r²SCAN+rVV10 predicts that Pb2 Rh1 Sc3 Y3 in P-62m (remark: doubtful: it includes the strain energy of another functional's geometry) has a heat of formation of -0.67 eV atom⁻¹.
GGA-PBEsol gives O8 Sn3 Sr2 in C2/m a heat of formation of -2.22 eV atom⁻¹.
optB86b-vdW gives Pb8 Sc1 Zr7 in Cm (remark: doubtful: it includes the strain energy of another functional's geometry) a heat of formation of -0.14 eV atom⁻¹.
mBEEF predicts that Ge2 Hf1 P1 Ti2 Zr3 in Amm2 has a heat of formation of -0.94 eV atom⁻¹.
r²SCAN+D3(BJ)-ATM predicts that Ir1 Pt1 Si2 Y1 in P4/nmm (remark: doubtful: it includes the strain energy of another functional's geometry) has a heat of formation of -1.22 eV atom⁻¹.
HSE06 predicts that Cd4 Se2 Te3 Zn1 in Cm has a heat of formation of -0.64 eV atom⁻¹.
HSE06 gives Ni3 Rh1 Se8 in P-3m1 (remark: doubtful: it includes the strain energy of another functional's geometry) a heat of formation of -0.38 eV atom⁻¹.
vdW-DF2 predicts that Mg1 Pd3 Sr3 in Cmcm (remark: doubtful: it includes the strain energy of another functional's geometry) has a heat of formation of -0.76 eV atom⁻¹.
SOGGA gives Al1 Ga2 Sr2 in C2/m (remark: doubtful: it includes the strain energy of another functional's geometry) a heat of formation of -0.38 eV atom⁻¹.
HSE06 predicts that As3 Ir4 S4 Sb1 in R3 has a heat of formation of -0.74 eV atom⁻¹.
r²SCAN predicts that In3 Te1 in Pnma (remark: doubtful: it includes the strain energy of another functional's geometry) has a heat of formation of -0.16 eV atom⁻¹.
PET-OMat-S (machine-learned potential) predicts that Si2 Y3 in P4/mbm has a heat of formation of -0.73 eV atom⁻¹.
HSE06 predicts that In1 Lu2 N5 Sc2 in C2 has a heat of formation of -1.55 eV atom⁻¹.
r²SCAN-L gives Ni3 Pt4 W2 in C2/m (remark: doubtful: it includes the strain energy of another functional's geometry) a heat of formation of -0.21 eV atom⁻¹.
HSE06 predicts that Hf2 Mg1 Sb8 Sr3 Zr2 in C2/m (remark: doubtful: it includes the strain energy of another functional's geometry) has a heat of formation of -0.79 eV atom⁻¹.
MS-B86bl gives Ba3 Ge2 In2 in Immm (remark: doubtful: it includes the strain energy of another functional's geometry) a heat of formation of -0.55 eV atom⁻¹.